tetragonal La₂Sc₂Bi₂P (space group I4/mmm); r²SCAN+rVV10; ⟨ε2^inter⟩ (800–2500 nm): 16
rhombohedral Sc₄Au₃Ga (space group R-3m); r2SCAN; ⟨ε2^inter⟩ (800–2500 nm): 22
hexagonal MnPdAs (space group P-62m); r2SCAN; ⟨ε2^inter⟩ (800–2500 nm): 28
tetragonal Hf₂TiAlC (space group P4/mmm); r2SCAN; ⟨ε2^inter⟩ (800–2500 nm): 20